Simulation summary

Formula  Case  Functional  Remark  Result
bare amorphous HfO₂ surface  reaction SiMe3(NMe2) → SiMe3* + NMe2* (SiMe3(NMe2) = (dimethylamino)trimethylsilane), A = 1.19 nm², P = 10 Pa  transition-state theory on HSE06-D3(BJ)//r2SCAN+rVV10  r2SCAN+rVV10 missed its lab check on sticking probabilities; a lower path may exist; one patch of a glass that a learned potential made  activation energy for reaction out of the adsorbed state from the Arrhenius equation at 250 °C 0.79 eV; log10 of the forward rate constant from the adsorbed state (s⁻¹) at 250 °C 3.6; lg(k_rev/s⁻¹), T = 250 °C -6.2; log10 of the reaction probability per surface collision at 250 °C 0.0
amorphous Al₂O₃ with 7.2 OH/nm²  reaction O-H* + GeCl4 → O-GeCl3* + HCl, A = 1.11 nm², P = 10 Pa  transition-state theory on HSE06-D3(BJ)//r2SCAN+rVV10  r2SCAN+rVV10 missed its lab check on sticking probabilities; includes a surface proton's move; one patch of a glass that a learned potential made; the slab has a lower form  activation energy for reaction out of the adsorbed state from the Arrhenius equation at 250 °C 0.28 eV; log10 of the forward rate constant from the adsorbed state (s⁻¹) at 250 °C 9.8